zinc-blende GaP, +1.6% isotropic strain within the (001) plane by GFN1-xTB (tight binding) => strain energy Es 3.691 meV/atom, avg. in-plane stress (+ = tension) 1.616 GPa
CaC₂-I (I4/mmm), +0.5% uniaxial strain parallel to [110] by PET-OMAD-S (machine-learned potential) => strain energy Es 0.134 meV/atom, tension-positive uniaxial stress 0.530 GPa
tetragonal LaC₂ (I4/mmm), +1% isotropic strain within the (001) plane by SevenNet-0 (machine-learned potential) => strain energy Es 2.081 meV/atom, avg. in-plane stress (+ = tension) 1.905 GPa
B2 AuZn (Pm-3m), +1% uniaxial strain along [111] by MACE-MPA-0 (machine-learned potential) => strain energy Es 0.527 meV/atom, tension-positive uniaxial stress 1.022 GPa
zinc-blende InP, +2.4% uniaxial strain parallel to [110] by GFN1-xTB (tight binding) => strain energy Es 3.372 meV/atom, tension-positive uniaxial stress 1.700 GPa
MgO (Fm-3m), +1% biaxial strain in the (111) plane by rigid-ion Morse (force field) => strain energy Es 1.995 meV/atom, avg. in-plane stress (+ = tension) 3.300 GPa
diamond-cubic Ge (Fd3̄m), -0.75% isotropic strain within the (001) plane by MACE-MPA-0 (machine-learned potential) => strain energy Es 0.971 meV/atom, avg. in-plane stress (+ = tension) -0.890 GPa
face-centered cubic Ti, +1.6% isotropic strain within the (111) plane by MEAM (force field) => strain energy Es 5.676 meV/atom, avg. in-plane stress (+ = tension) 3.120 GPa
brucite MgH2O2 (P-3m1), +1% uniaxial strain along [11-20], other dimensions held by PBE+D3(BJ) => strain energy Es 0.289 meV/atom, tension-positive uniaxial stress 1.611 GPa
wurtzite ZnO (P63mc), -1% biaxial strain in the (0001) plane by PET-MAD-S 1.6 (machine-learned potential) => strain energy Es 1.664 meV/atom, avg. in-plane stress (+ = tension) -2.275 GPa
fluorite-type CoSi₂, -3% uniaxial strain parallel to [001] by GFN1-xTB (tight binding) => strain energy Es 4.199 meV/atom, tension-positive uniaxial stress -3.464 GPa
Ta (Im-3m), +1.5% biaxial strain in the (001) plane, other dimensions held by PET-MAD-S 1.6 (machine-learned potential) => strain energy Es 7.257 meV/atom, avg. in-plane stress (+ = tension) 4.169 GPa
cubic CdTe, -0.5% isotropic strain within the (001) plane by PET-MAD-S 1.6+D3(BJ) (machine-learned potential) => strain energy Es 0.166 meV/atom, avg. in-plane stress (+ = tension) -0.139 GPa
ordered In₀.₅Ga₀.₅N (R3̄m), -1% isotropic strain within the (0001) plane by PBE+D3 => strain energy Es 3.218 meV/atom, avg. in-plane stress (+ = tension) -4.534 GPa
hexagonal diamond Si (P63/mmc), +1% uniaxial strain along [11-20] by SCC-DFTB (tight binding) => strain energy Es 1.013 meV/atom, tension-positive uniaxial stress 1.590 GPa
rock-salt CaO (Fm-3m), +1.6% uniaxial strain along [111] by rigid-ion Morse (force field) => strain energy Es 1.342 meV/atom, tension-positive uniaxial stress 2.012 GPa
tetragonal PtS, -0.75% uniaxial strain parallel to [001] by GFN1-xTB (tight binding) (remark: doubtful: it relaxed to a cell whose proportions differ from the given one's by over 8%) => strain energy Es 0.250 meV/atom, tension-positive uniaxial stress -0.612 GPa
wurtzite Si₀.₅Ge₀.₅ (P6₃mc), +1.2% isotropic strain within the (0001) plane by SevenNet-l3i5 (machine-learned potential) => strain energy Es 2.956 meV/atom, avg. in-plane stress (+ = tension) 1.764 GPa
rock-salt TiN (Fm-3m), -2.4% uniaxial strain along [110] by GFN1-xTB (tight binding) => strain energy Es 4.466 meV/atom, tension-positive uniaxial stress -6.953 GPa
sphalerite ZnSe, (001)-plane biaxial strain: +2%, cell clamped out of plane by Stillinger-Weber (force field) => strain energy Es 8.086 meV/atom, avg. in-plane stress (+ = tension) 2.822 GPa
zinc-blende GaAs (F4̄3m), -1.5% uniaxial strain parallel to [001] by GFN1-xTB (tight binding) => strain energy Es 0.859 meV/atom, tension-positive uniaxial stress -0.774 GPa
Ca₃PCl₃ perovskite, +1.5% isotropic strain within the (001) plane by PBEsol => strain energy Es 3.497 meV/atom, avg. in-plane stress (+ = tension) 1.551 GPa
potassium fluoride KF (Fm3̄m), (001)-plane biaxial strain: +2%, cell clamped out of plane by PBEsol+D3 => strain energy Es 2.741 meV/atom, avg. in-plane stress (+ = tension) 1.486 GPa
ferroelectric NaNO₂, (010)-plane biaxial strain: +1%, cell clamped out of plane by PBEsol => strain energy Es 0.071 meV/atom, avg. in-plane stress (+ = tension) 0.563 GPa